First-principles data

monoclinic Mn5O8 (C2/m) (gap: HSE06, wavelength: 589, thickness: 50) was studied in r2SCAN+U with independent particles and HSE06's gap, at 589 nm, where its n at 589 nm (for ħω < direct E_g) equals 2.69 and its birefringence Δn at 589 nm for a photon energy below the direct gap equals 0.298.

monoclinic BaGeS3 (P2_1/c) (gap: HSE06, wavelength: 589, thickness: 500) was studied in r2SCAN with independent particles and HSE06's gap, at 589 nm, where its n at 589 nm (for ħω < direct E_g) equals 2.30 and its birefringence Δn at 589 nm for a photon energy below the direct gap equals 0.145.